Simulation summary

formula & space group & case & theory & remark & result \\
\hline
a-InGaZnO (In:Ga:Zn = 2:1:1) & - & O atom (bonded to 3 In and 1 Zn; 3.78 Å from the defect) at an O vacancy holding one H (charge +1; as H on metal; the missing O was bonded to 1 In, 1 Ga and 1 Zn; nearest metals Ga at 1.8 Å, In at 2.3 Å, Zn at 2.6 Å, Ga at 3.3 Å and Zn at 3.5 Å) & r2SCAN & not checked against measurements; a learned potential made the glass; without the cell's charged background, about 0.2 eV higher per unit of positive charge; with the core hole its sign may differ & initial-state O 1s binding-energy shift (relative to its element's mean in the defect-free film) 0.20 eV; initial-state O 1s binding-energy shift (relative to the same atom without the defect) 0.01 eV \\
electron ionization of gaseous NbO with loss of a neutral oxygen atom to leave Nb⁺ + 2e⁻ & - & - & PBE0-D3(BJ)//ωB97X-D3(BJ) & not checked against measurements; an atom's spin-orbit lowering may be too small & thermochemical threshold energy at 0 K 14.20 eV \\
Ti interstitial within a freestanding 2H-WS$_{2}$ monolayer & - & - & HSE06 & the same atoms are lower as another defect; such values missed their lab check & transition level above valence band (-1/-2) 2.78 eV; transition level below conduction band (-1/-2) -0.42 eV; transition level relative to the vacuum level (-1/-2) -3.34 eV \\
cluster of 4 Ta atoms on the bare TiN(100) surface & - & lowest-lying isomer found, unreacted with the support & PBEsol & the same calculation in r2SCAN+rVV10 missed its lab check & binding energy per atom against isolated adatoms (positive if bound) 2.35 eV; energy to detach one atom as an isolated adatom 4.23 eV; energy per atom relative to the bulk metal 1.85 eV; binding energy per atom against free atoms (positive if bound) 7.08 eV; energy to split into adsorbed clusters of 2 and 2 atoms 3.81 eV \\
Si(111), with one Cl on each top Si atom & - & etch step (*Si)3SiCl + MeOH(g) → (*Si)3Si(OCH3) + HCl(g) (MeOH replacing Cl), 1.15 nm² cell & r²SCAN+rVV10 & - & zero-point correction to the activation barrier (from the adsorbed state) 0.02 eV; zero-point correction to the transition-state energy (relative to the separated reactants) 0.05 eV; zero-point correction to the adsorption energy before reaction 0.03 eV; zero-point correction to the reaction energy (from the separated reactants to the separated products) -0.10 eV \\
OH/NH-covered β-Si$_{3}$N$_{4}$(0001), with 6.0 OH nm⁻² and 6.0 NH nm⁻² & - & reaction N-H* + Hf(OiPr)4 → N-Hf(OiPr)3* + iPrOH (Hf(OiPr)4 = tetraisopropoxohafnium), 1.50 nm² supercell, gas pressure 10 Pa & transition-state theory on r²SCAN+rVV10 & this method missed its lab check on sticking probabilities; a lower path may exist; the slab has a lower form; with estimated vibrations & log10 of the prefactor of the reaction from the adsorbed state in s⁻¹ (250 °C) 12.7; log10 of the rate constant of the reaction from the adsorbed state in s⁻¹ (250 °C) 1.5 \\
bixbyite In$_{2}$O$_{3}$ & - & substitutional Mn impurity at the In site, charge 0, spin 2, on the In site with 6 O at a mean 2.19 Å, about C2 symmetry, nucleus: In with 6 O at 2.13 to 2.25 Å, 3.31 Å from the atom with the most spin, mean of 2 alike & DD-PBE0 on HSE06 geometries & - & quadrupole coupling eQVzz/h of ¹¹⁵In 107 MHz; net spin on the atom (in its Voronoi cell) 0.005 electrons \\
indium gallium zinc oxide (InGaZnO$_{4}$) & P2/m, monoclinic & In-on-Ga antisite, cation-ordered phase, lowest-total-energy configuration at each defect charge & HSE06 & not checked against measurements & lowest principal value of the elastic dipole (positive if it expands the crystal) (charge 0) 8.4 eV; middle principal value of the elastic dipole (positive if it expands the crystal) (charge 0) 9.9 eV; highest principal value of the elastic dipole (positive if it expands the crystal) (charge 0) 10.0 eV \\